Simulation summary

Ge4SnSe2Te3 (R3m)
functional: BEEF-vdW
electron effective mass: 0.27 m_0

ordered PuIn0.5Ga0.5 (P4/mmm)
functional: DFT (r2SCAN)
remark: doubtful: it relaxed to a cell whose proportions differ from the given one's by over 8%
N(E) within ~0.4 eV of EF: 1.559 states/eV per atom
largest local spin magnetic moment μ_spin: 5.327 Bohr magnetons

U2OsC2 (I4/mmm), +1.2% isotropic strain within the (001) plane
functional: DFT (r2SCAN)
calculated E_gap: 0.00 eV

C12H12I4CuN2 (P-1)
functional: r2SCAN+D3(BJ)
density ρ: 2.983 g/cc
nearest-neighbor distance averaged over all atoms: 1.347 angstrom
unit cell dimension a: 6.918 angstrom
b-axis lattice constant: 7.701 angstrom
lattice parameter c: 8.803 angstrom
average nearest-neighbor distance at the 3-coordinate I site: 2.811 angstrom

Hf3FeRh2 (P4/mmm)
functional: optB86b-vdW
average volume per atom: 16.4 Å³/atom

Ir8Li3ZnGe4 (I4/mmm), on the lattice of Co8Li3ZnGe4
functional: MACE-MPA-0 (machine-learned potential)
bulk elastic modulus: 402 GPa

BaNi2Si (R3m)
functional: HISS
calculated E_gap: 0.00 eV

PuRhAl (P-62m)
functional: BLYP+SOC
remark: not the ground state
N(E) within ~0.2 eV of EF: 2.142 states/eV per atom
largest local spin magnetic moment μ_spin: 4.502 Bohr magnetons
magnitude of the largest atomic orbital magnetic moment: 2.412 Bohr magnetons